{"formula": "Rb2GeClBr3", "sg": "Immm, orthorhombic", "xc": "DFT (r2SCAN)", "hole conductivity effective mass (directional harmonic mean) [m_e]": 0.170}
{"formula": "Au2La2S5O", "sg": "P1, triclinic", "xc": "DFT-PBEsol", "hole conductivity effective mass (directional harmonic mean) [m_e]": 1.488, "VRH shear modulus G [GPa]": 17.34, "VRH-averaged elastic modulus E [GPa]": 47.63, "highest Γ-point phonon frequency of the simulation cell [cm⁻¹]": 408.2, "LaAuO3–LaAuS3 mixing energy (P21/m endmembers as reference) [meV/atom]": 23.62, "Poisson's ratio from the Hill-averaged bulk and shear moduli": 0.373}
{"formula": "Na2RbTeH", "sg": "P4/mmm, tetragonal", "xc": "LMBJ", "hole conductivity effective mass (directional harmonic mean) [m_e]": 0.917}
{"formula": "LaGeTaO6", "sg": "P-31c, trigonal", "xc": "DFT (LDA)", "remark": "doubtful", "hole conductivity effective mass (directional harmonic mean) [m_e]": 4.797}
{"formula": "ZrAs2O6F2", "sg": "P-3m1, trigonal", "xc": "DFT-PBEsol", "remark": "doubtful", "hole conductivity effective mass (directional harmonic mean) [m_e]": 2.271}
{"formula": "YIn2ScN4", "sg": "C2/m, monoclinic", "xc": "DFT (LDA)", "remark": "doubtful", "hole conductivity effective mass (directional harmonic mean) [m_e]": 0.592}
{"formula": "Sn2CaK2S4", "sg": "C2/m, monoclinic", "xc": "WC", "hole conductivity effective mass (directional harmonic mean) [m_e]": 0.734}
{"formula": "Al2CF2", "sg": "P-3m1, trigonal", "xc": "DFT (r2SCAN)", "remark": "doubtful", "hole conductivity effective mass (directional harmonic mean) [m_e]": 0.541}
{"formula": "YLiSTe", "sg": "P3m1, trigonal", "xc": "DFT (r2SCAN)", "hole conductivity effective mass (directional harmonic mean) [m_e]": 0.408}
{"formula": "Al2MgSeSTe2", "sg": "P1, triclinic", "xc": "DFT (LDA)", "remark": "doubtful", "hole conductivity effective mass (directional harmonic mean) [m_e]": 0.555}
{"formula": "CsNaH2I4", "sg": "I422", "xc": "DFT-PBEsol", "hole conductivity effective mass (directional harmonic mean) [m_e]": 0.769}
{"formula": "TiHfN2S", "sg": "I4mm, tetragonal", "xc": "GLLB-SC", "hole conductivity effective mass (directional harmonic mean) [m_e]": 0.693}
{"formula": "ordered Mg0.4Zn0.4Cd0.2O", "sg": "Cm, monoclinic", "xc": "r2SCAN+D3(BJ)-ATM", "hole conductivity effective mass (directional harmonic mean) [m_e]": 1.305}
{"formula": "CuZnP2O7", "sg": "P1, triclinic", "xc": "DFT (r2SCAN)", "hole conductivity effective mass (directional harmonic mean) [m_e]": 3.578, "VRH shear modulus G [GPa]": 48.02, "VRH-averaged elastic modulus E [GPa]": 125.1, "largest local magnetic moment (spin contribution) [Bohr magnetons]": 0.740, "Poisson's ratio from the Hill-averaged bulk and shear moduli": 0.302, "longitudinal sound speed in the polycrystalline material [km/s]": 6.374}
{"formula": "NaLi2InP2", "sg": "P-3m1", "xc": "mBJ", "remark": "doubtful", "hole conductivity effective mass (directional harmonic mean) [m_e]": 0.921}
{"formula": "ordered ZrGe0.5Sn0.5O4", "sg": "I-4, tetragonal", "xc": "DFT-PBEsol", "remark": "doubtful", "hole conductivity effective mass (directional harmonic mean) [m_e]": 2.965}
{"formula": "AgIn5S8", "sg": "P-42m", "xc": "DFT (r2SCAN)", "hole conductivity effective mass (directional harmonic mean) [m_e]": 1.316}
{"formula": "ordered Cd0.5Hg0.25Zn0.25Se", "sg": "Cm, monoclinic", "xc": "DFT (r2SCAN)", "hole conductivity effective mass (directional harmonic mean) [m_e]": 0.182}
{"formula": "Ga2LuYTe6", "sg": "Cm, monoclinic", "xc": "vdW-DF-cx", "hole conductivity effective mass (directional harmonic mean) [m_e]": 0.316}
{"formula": "NbLaCaBaO6", "sg": "I-4, tetragonal", "xc": "DFT (r2SCAN)", "remark": "doubtful", "hole conductivity effective mass (directional harmonic mean) [m_e]": 2.582}
{"formula": "Mg3Be2Se5", "sg": "R3m, rhombohedral", "xc": "rev-vdW-DF2", "hole conductivity effective mass (directional harmonic mean) [m_e]": 0.551}
{"formula": "Ni4ZrHf2Sb4", "sg": "I-42m, tetragonal", "xc": "r2SCAN+rVV10", "hole conductivity effective mass (directional harmonic mean) [m_e]": 0.590}
{"formula": "Cd2HgS2Se", "sg": "I-4m2, tetragonal", "xc": "DFT-PBEsol", "remark": "doubtful: the gap is so narrow that the bands may be inverted", "hole conductivity effective mass (directional harmonic mean) [m_e]": 0.094}
{"formula": "MgCdZnO3", "sg": "P3m1", "xc": "DFT-PBEsol", "remark": "doubtful", "hole conductivity effective mass (directional harmonic mean) [m_e]": 0.515}